Simulation summary

Sb6CrP2O16 (space group C2, monoclinic); PBE+U; net magnetization 0.1 μ_B/atom
Ir3Co4 (space group R3m, rhombohedral), -2% axial strain in the [1-100] direction; DFT-r2SCAN; net magnetization 1.2 μ_B/atom
La2MnRu3As4 (space group P-4m2, tetragonal), in the La2MnCo3As4 lattice; SOGGA; net magnetization 0.3 μ_B/atom
CrAg3 (space group Pm-3m, cubic); TM; net magnetization 1.1 μ_B/atom